ordered Mg0.5Cd0.25Zn0.25S [#8], (010) slab, thickness t = 4.0 Å by r2SCAN -> average nearest-neighbor distance 2.321 Å, slab thickness between the outermost nuclei 2.890 Å, min. internuclear distance 2.255 Å
SrGeF, (11-20)-cut slab, about 8 Å thick, orientation given in the ordered crystal's axes, with lead in place of the outermost germanium by PBEsol -> average nearest-neighbor distance 2.487 Å, distance between the outermost atomic planes 7.362 Å, separation between a replacement atom and the closest atom in the rest of the thin film 2.789 Å
ordered Hf0.75Ti0.25Se2 [#166], free-standing 2D crystal, 1L by HSE06+D3 -> average nearest-neighbor distance 2.608 Å, distance between the outermost atomic planes 3.150 Å, unit cell dimension a 7.393 Å
CuPbAsO4 [#2], (001) slab, thickness t = 15.0 Å by r2SCAN -> average nearest-neighbor distance 1.819 Å, slab thickness between the outermost nuclei 13.89 Å, min. internuclear distance 1.666 Å